clean TiN(100), reaction Mo(cht)(CO)3 → Mo(cht)(CO)2* + CO* (and then CO leaves to the gas; Mo(cht)(CO)3 = tricarbonyl(cycloheptatriene)molybdenum) at a full inhibitor layer of ethanol (bound by EtOH → C2H5O* + ½ H2; 6.7 per nm²), less one molecule per cell,, 1.78 nm² supercell, gas pressure 10 Pa / transition-state theory on optB88-vdW//r²SCAN+rVV10 (remark: not checked against measurements; from a constrained structure, not a true saddle; with estimated vibrations) / Arrhenius parameter Ea for the rate constant from the adsorbed state at 250 °C: 1.76 eV / common logarithm of the forward reaction rate coefficient (per second, from the adsorbed state) at 250 °C: -6.1 / common logarithm of the rate coefficient for the reverse process (per second) at 250 °C: 6.9 / log10 of the reactive sticking coefficient at 250 °C: -17.2
HfO₂ (amorphous, bare surface), reaction Ru(tmm)(CO)3 → Ru(tmm)(CO)2* + CO (Ru(tmm)(CO)3 = tricarbonyl(trimethylenemethane)ruthenium) at a full inhibitor layer of aniline (bound by aniline → C6H6N* + H*; 1.7 per nm²), 1.19 nm² supercell, gas pressure 10 Pa / transition-state theory on r²SCAN+rVV10 (remark: not checked against measurements; an unconfirmed saddle; one patch of a glass that a learned potential made; with estimated vibrations) / Arrhenius parameter Ea for the rate constant from the adsorbed state at 250 °C: 1.91 eV / log10 of the first-order pre-exponential factor for reaction of the adsorbed species in s⁻¹ at 250 °C: 12.7 / common logarithm of the forward reaction rate coefficient (per second, from the adsorbed state) at 250 °C: -5.7 / common logarithm of the rate coefficient for the reverse process (per second) at 250 °C: 6.4 / log10 of the reactive sticking coefficient at 250 °C: -16.9